hcp Sn (11-20) (P63/mmc), 10.1 Å slab by DFT (PBEsol) -> average nearest-neighbor distance 3.151 Å, vertical distance between the film's topmost and bottommost nuclei 7.831 Å, smallest interatomic separation 3.089 Å
Ca3Ag2Ga (P4/mmm) by DFT (LDA) -> near-Fermi-level density of states (DOS, window half-width ≈ 0.4 eV) 0.581 states/eV per atom, isotropic shear modulus μ (Hill approximation) 20.94 GPa, Hill Young's modulus E_H 54.83 GPa, C11 60.54 GPa, C12 42.96 GPa, C13 39.49 GPa
Y2LuScO6 (P-6m2), Y_{i}[0] defect, 30-site supercell by MS-PBEl (remark: doubtful: the moment doesn't fit the electron count, so bands are partly filled on this k-mesh) -> calculated largest eigenvalue gap in the neighborhood of the Fermi level 2.196 eV, calculated E_LUMO − E_HOMO 0.000 eV
YScN2 (C2/m) by DFT (PBEsol) (remark: without LO-TO splitting) -> top zone-centre optical mode 606 cm⁻¹
In4AlGaAs2Sb4 (C222) by DFT (r2SCAN) (remark: doubtful: the cell and its end members may not have kept one structure) -> mixing energy relative to In2AlAsSb2 and In2GaAsSb2 in the F222 structure -0.209 meV/atom
CsCl-type LaIn (Pm-3m) by r²SCAN+rVV10 -> near-Fermi-level density of states (DOS, window half-width ≈ 0.4 eV) 0.592 states/eV per atom
V11Co (Immm), (001) surface, 6.1 Å film by hybrid DFT (HSE06) -> work function 4.89 eV
Rb4Li4SeSTe2 (I4mm) by hybrid DFT (HSE06) -> calculated band-gap energy 3.24 eV
CoNi (001) (Pnma), 9.9 Å slab by r²SCAN+rVV10 -> total magnetic moment per atom 1.33 μ_B/atom
VWSn (I4/mmm), Ti_{V} defect, 1 of 10 replaced by optB88-vdW (remark: doubtful: it includes the strain energy of another functional's geometry) -> substitution energy -0.25 eV
Ca4Cu8SiGeAs6 (I-42m) by hybrid DFT (HSE06) -> formation energy per atom -0.55 eV per atom
Hf2Zr2TiSe10 (Cm), sheet, 2 layers by HSE06+D3 -> ionization energy 5.95 eV
Co3PtPd2 (P3m1), Zn_{Pd} defect (site 1 of 2), 25% Zn doping by DFT (r2SCAN) -> unit-cell edge length a 2.665 Å, c-axis length 12.71 Å, avg. dopant–NN distance (12 neighbors) 2.646 Å, relative variation of the volume per atom -1.174 %
Y5TiN6 (C2/m), P_{N} defect (site 1 of 2), 1 of 18 replaced by r²SCAN+D3(BJ) (remark: doubtful: it includes the strain energy of another functional's geometry) -> substitution energy 2.39 eV
YS2 (C2/m), Hf_{Y} defect, 1 of 8 replaced by DFT (PBEsol) -> calculated largest eigenvalue gap in the neighborhood of the Fermi level 1.475 eV, calculated E_LUMO − E_HOMO 0.000 eV
Hf4Zr4Ir4Co3Ni (P-43m) by hybrid DFT (HSE06) (remark: not the ground state) -> formation energy per atom -0.82 eV per atom
Cu2HgSiTeS3 (Cm) by DFT (r2SCAN) (remark: doubtful) -> effective mass of electrons 0.16 mₑ
TaNb2CN2 (P3m1) by DFT (r2SCAN) -> near-Fermi-level density of states (DOS, window half-width ≈ 0.4 eV) 0.300 states/eV per atom
Co3Al4 (R3m), Ni_{Co} defect (site 3 of 3), 8.33% Ni doping by DFT (PBEsol) -> unit-cell edge length a 2.702 Å, c-axis length 42.70 Å, avg. dopant–NN distance (12 neighbors) 2.577 Å, relative variation of the volume per atom 0.132 %
Mg2Cu3P (P63/mmc), Cd substituting for Mg, 1 in 12 by hybrid DFT (HSE06) (remark: doubtful: it includes the strain energy of another functional's geometry) -> substitution energy 0.56 eV
La2PTe (R-3m) by DFT (r2SCAN) -> unit-cell edge length a 4.376 Å, c-axis length 22.35 Å
SrPdZnGe2 (I-4m2), In_{Pd} defect, 1 of 5 replaced by rVV10 (remark: doubtful: it includes the strain energy of another functional's geometry) -> substitution energy 1.14 eV
Ba2SrFeO6 (I4/m) by DFT (PBEsol) (remark: without LO-TO splitting) -> top zone-centre optical mode 706 cm⁻¹
GeSiCSn (010) (Pmm2), 13.2 Å slab by hybrid DFT (HSE06) -> calculated band-gap energy 0.00 eV
Al2Te2ClI (P1) by rev-vdW-DF2 -> calculated band-gap energy 1.67 eV
Ir3Rh, (111)-cut slab, ~9 Å thick by DFT (r2SCAN) (remark: doubtful) -> near-Fermi-level density of states (DOS, window half-width ≈ 0.2 eV) 1.095 states/eV per atom
Zr2CrN3 (010) (Immm), 9.0 Å slab by PET-OMat-S (machine-learned potential) -> specific surface energy 0.84 J/m2
AlSCl (P21/m), V_{Cl}[0] defect, 48-atom supercell, referenced to the pure elements by HSE06+D3(BJ) (remark: doubtful: it includes the strain energy of another functional's geometry) -> formation energy E_f 3.88 eV
SnSiN2 (Ima2) by DFT (r2SCAN) -> formation energy per atom -0.54 eV per atom
MgCu3Zn2, (10-10)-cut slab, thickness ~11 Å, Ni replacing the outermost Cu atoms by hybrid DFT (HSE06) -> calculated band-gap energy 0.00 eV
In2TeS4 (I4/m), (100) surface, 7.3 Å film by HISS+SOC -> electron affinity χ 3.84 eV
MnFe2PdNi2, (110)-cut slab, film thickness ~7 Å, plane indexed on the ordered lattice, V replacing the outermost Mn atoms by DFT (r2SCAN) (remark: doubtful) -> work function 4.44 eV